When CC(O)CC(CF3)O on θ-CuAl2(101), Al/Cu termination is calculated with rev-vdW-DF2, the net QTAIM charge on the adsorbate is -3.77 e, the work function change upon adsorption at one adsorbate per 1.88 nm² is 0.30 eV and the largest harmonic frequency of the adsorbed species is 1467 cm⁻¹. We ran DFT (r2SCAN) on an In atom (bonded to 5 O; 3.45 Å from the defect) at an O vacancy holding one H (charge +1; as H on metal; the missing O was bonded to 1 In and 2 Ga; nearest metals Ga at 1.9 Å, Ga at 1.9 Å, In at 2.4 Å, In at 3.4 Å and Ga at 3.5 Å) in amorphous In-Ga oxide (In:Ga = 1:1) (remark: such values missed their lab check, which had only other elements; a learned potential made the glass) and found that its QCC C_Q for In-115 is 155 MHz and its quadrupole asymmetry parameter η is 0.37. When an O atom (in a molecule with no bond to the surface; bonded to C and Si; accepting an H bond from O; one of 2 alike) of intact adsorbed SiMe2(OMe)2 on low-cristobalite SiO2 (101) facet terminated by single silanols at 4.9/nm² (at a coverage of 0.61/nm²) is calculated with r²SCAN on r²SCAN+rVV10 geometries, the Bader effective charge of oxygen in the ground state is -1.39 e, the QTAIM charge of O in the presence of the core hole, including the hole's charge is -0.79 e, the number of electrons gained by the adsorbate on core-hole formation from Bader analysis, which overestimates the charge transfer is 0.08 and the full span of initial-state O 1s XPS shifts within the set of like atoms (highest − lowest) is 0.09 eV. We ran RPBE at r²SCAN's lattice on a Si-on-Hf antisite defect neighboring Y incorporated on the Hf sublattice in tetragonal HfSiO4 (hafnium silicate) (space group I4_1/amd) (charge -2, C1 symmetry, atom: the defect's Si, with 3 O as neighbours) and found that its ωE (stiffest axis, all other atoms clamped) is 431 cm⁻¹. When the splitting of Ni(CH2CHCH2)(CH2CHCH)* into Ni(CH2CHCH2)* and CH2CHCH* on the Ni2Al3(10-11) surface with aluminum as the outermost layer is calculated with optB88-vdW//rev-vdW-DF2 (remark: the same calculation in rev-vdW-DF2 missed its lab check; the saddle has no imaginary mode on a rigid slab; the barrier may be far too high, as the path may not begin at the reactant's lowest pose), the activation energy from the adsorbed reactant is 0.38 eV. When an O atom (bonded to 1 In and 2 Ga; 3.18 Å from the defect) at an O vacancy (charge 0; the missing O was bonded to 4 In; nearest metals In at 1.7 Å, In at 2.1 Å, In at 2.1 Å, In at 2.3 Å and Ga at 3.3 Å) in a-In–Ga–Zn–O with cation ratio In:Ga:Zn = 3:2:1 is calculated with LAK on r²SCAN geometries (remark: such values missed their lab check; a learned potential made the glass), the ¹⁷O C_Q is 4.10 MHz. When the band of the C-C stretch of CH bonded to two C, Pt and Ru (mixed with the bend of CH bonded to two C, Pt and Ru; C-C stretch of C bonded to three C and Pt; the higher in wavenumber of 2 such; one mode per cell) at the reacting site after the step Pt(MeCp)Me3 → C9H15Pt* + H* (Pt(MeCp)Me3 dissociates at a C-H bond of the ring's methyl) on Ru(0001) (clean) (supercell cross-section 1.0 nm²) is calculated with rev-vdW-DF2 (remark: such values missed their lab check in r2SCAN+rVV10; the product may have lower forms), the harmonic wavenumber is 1246 cm⁻¹. We ran PBEsol on r²SCAN+rVV10 geometries on a free-standing (100) film of 6 cation layers cut from polar orthorhombic (Pca21) HfO2 (polar axis c, 1×2 cell, bare, doped with 1 Zr for Hf per 51 Å² cell, dopants in the second cation layer) (remark: not checked against measurements) and found that its solution energy (taking up monoclinic ZrO2 and giving off monoclinic HfO2) is -0.028 eV per Zr and its vacuum-level offset of the doped film minus that of the undoped film (dopant-side face relative to the opposite face) is -0.04 eV. We ran ωB97X-D3(BJ) on the ligand-exchange pathway from IrHF5 + SiH4 to IrH2F4 + SiH3F in the gas phase and found that its r(Si–F) for the bond formed in the second product is 1.61 Å, its Mayer bond order of the new Si-F bond in the second product is 1.06 and its q_Hirshfeld(Si) in product 2 is 0.43 e. We ran DFT-LDA on a 0°-aligned (parallel) bilayer of MgBr2 on its sliding path from AbC–AbC to AbC–BcA stacking (site letters run upward through the stack, cations lowercase and anions uppercase) (remark: not checked against measurements; the LDA lacks long-range dispersion) and found that its interlayer binding energy in AbC AbC stacking is 7.01 meV Å⁻². We ran PBE0-D3(BJ)//ωB97X-D3(BJ) on the entrance-channel complex of the gas-phase CoH(PF3)3 + NH3 → CoH2(NH2)(PF3)3 oxidative addition (2S+1 = 1) (remark: not checked against measurements) and found that its H − H(separated reactants) at 298 K is -136.9 kJ/mol. We ran r²SCAN+rVV10 on the band of the antisymmetric Ga-N stretch of NH bonded to three Ga (11 modes per cell) on GaN(10-10), with one F on each top Ga and one H on each top N (supercell cross-section 1.0 nm²) and found that its mean bond length ⟨r⟩ of the stretching bonds is 1.942 Å and its Cartesian harmonic force constant k coupling the two atoms along their bond is 9.1 eV/Å². When an O atom (bonded to 2 In and 1 Ga at 1.85 to 2.11 Å) in a-In–Ga–Zn–O with cation ratio In:Ga:Zn = 10:1:1 (quenched structure 7, no defects) is calculated with DFT (r2SCAN) (remark: such values missed their lab check; a learned potential made the glass), the ¹⁷O C_Q is 4.71 MHz and the quadrupole asymmetry parameter η is 0.14. When Sn incorporated on the In sublattice neighboring Zn incorporated on the In sublattice in bixbyite indium oxide (space group Ia-3) (charge 0, on the In site with 6 O at 2.13 to 2.23 Å and the In site with 6 O at 2.18 Å, atom: O with 1 Sn at 2.05 Å, 2 In at 2.13 to 2.21 Å and 1 Zn at 2.41 Å, 2.1 Å from the defect) is calculated with PBEsol ΔSCF on r²SCAN geometries (remark: such values missed their lab check), the O 1s core-level shift relative to the perfect crystal is -0.06 eV. When an O atom (bonded to 1 In and 2 Ga; 2.91 Å from the defect) at an O vacancy (charge +2; the missing O was bonded to 1 Ga and 2 Zn; nearest metals Ga at 2.2 Å, Zn at 2.4 Å, Zn at 2.6 Å, Ga at 3.2 Å and Ga at 3.5 Å) in a-In–Ga–Zn–O with cation ratio In:Ga:Zn = 1:4:1 is calculated with LAK on r²SCAN geometries (remark: such values missed their lab check; a learned potential made the glass; includes a lasting rearrangement of the glass), the ¹⁷O C_Q is 4.67 MHz. When an As substitutional neighboring N at an interstitial site in diamond cubic silicon (space group Fd-3m) (spin state with total moment 0 μB for defect charge +2 and 1 μB for defect charge +1) is calculated with hybrid DFT (HSE06) (remark: one charge is never the lowest (negative U); the pair isn't bound at some charges; such values missed their lab check), the full width at half maximum of the emission band at 0 K for electron capture at charge +2 is 0.07 eV. We ran DFT (r2SCAN) on O bound to the Zr vacancy in cubic ZrN (zirconium nitride) (space group Fm-3m) (O coordination: 3 Zr + 4 N) (remark: not checked against measurements; a site further from the vacancy may bind it more) and found that its vacancy trapping energy of interstitial oxygen neglecting zero-point energy (positive when trapping is favorable) is 0.07 eV and its binding energy Eb between the vacancy and the O interstitial (zero-point vibrations included, positive if binding is favourable) is 0.08 eV. We ran HISS on P on Si's site next to P on Si's site in β-Si3N4 (space group P63/m) (net spin 1 μB at charge +1 and 0 μB at charge 0, in a metastable form at charge +1) (remark: it has rearranged away from the named sites; one charge is never the lowest (negative U); such values missed their lab check) and found that its vertical photoluminescence energy for electron capture at charge +1 is 2.69 eV, its vertical photoionisation energy for electron release from charge state 0 is 5.72 eV, its vertical emission energy for radiative capture of a hole by the defect in charge state 0 is 0.91 eV and its vertical photoionization energy for hole emission from charge state +1 is 3.93 eV. We ran DFT-LDA on polar orthorhombic (Pca21) ZrO2 with S on 6.25% of the anion sites (stress-free, Zr32O60S4 cell, uniform polarization reversal with the polar and spacer layers swapping roles) (remark: not checked against measurements) and found that its energy barrier for polarization reversal is 117.2 meV per formula unit, its ΔE(reversed − initial), same dopant site occupancy is 84.6 meV per formula unit and its Ps = ΔP/2 along the c axis is 57.0 μC/cm². We ran HISS on N on O's site in cubic Sc2O3 (space group Ia-3) (net spin 1 μB at charge +4 and 2 μB at charge +3, in a metastable form at charge +4) (remark: may be a broken-symmetry spin state; one charge is never the lowest (negative U); an unsure charge correction; such values missed their lab check) and found that its vertical photoluminescence energy for electron capture at charge +4 is 4.58 eV and its vertical photoionization energy for hole emission from charge state +4 is 2.07 eV. We ran a collision-limit estimate on CCSD(T)//PBE0-D3(BJ) on the gas-phase reaction SiMe3(O2CH) → SiMe3 + O2CH (remark: not checked against measurements; a large T1 diagnostic; the program warned about an electronic state) and found that its upper bound on log10(k∞/s⁻¹) at 200 °C is -39.0, its upper bound on log10(k∞/s⁻¹) at 300 °C is -28.9 and its upper bound on log10(k∞/s⁻¹) at 400 °C is -21.8. When an O vacancy complexed with added fluorine near the interface of an Al2O3 film with its Ge(001) substrate (d = 0.4 Å from interface 1 (upper Ge(001)/a-Al2O3 interface) into amorphous Al2O3) is calculated with HISS (remark: one site in one model; includes a wider rearrangement of the stack; not checked against measurements), the energy change on passivation, with atoms exchanged with F2 molecules and the Fermi level at the centre of the germanium band gap (negative if energy is released) is -3.57 eV and the energy of the passivation reaction consuming HF and liberating 1/2 H2, for a Fermi level in the middle of the Ge gap (negative values exothermic) is -0.52 eV. We ran HSE06 on r²SCAN+rVV10 geometries on planar-constrained hexagonal h-GaN with 16.7% of the cations replaced by Zn and 16.7% by Sn (0 GPa, Ga32Zn8Sn8N48 quasirandom supercell, single configuration) (remark: not checked against measurements) and found that its highest occupied level relative to that of the wurtzite phase, aligned at the anions is 0.10 eV and its CBM offset from the wurtzite phase with alignment at the anions is 0.07 eV. We ran PBEsol on HSE06 geometries on Mg incorporated on the Ga sublattice neighboring Si incorporated on the Ga sublattice in beta-gallium oxide (charge +1, spin 1/2, on the Ga site with 4 O at a mean 1.84 Å and the Ga site with 6 O at a mean 2.00 Å, about C1 symmetry, nucleus: O with 2 Ga at 1.92 to 2.09 Å and 1 Mg at 2.14 Å, with the most spin) and found that its isotropic hyperfine parameter a for ¹⁷O is -21.2 MHz, its axial component of the ¹⁷O hyperfine tensor, (A∥ − A_iso)/2 is -77.0 MHz, its ¹⁷O quadrupolar coupling constant CQ is -6.49 MHz and its spin-up minus spin-down electron count in the atom's Voronoi cell is 0.531 electrons.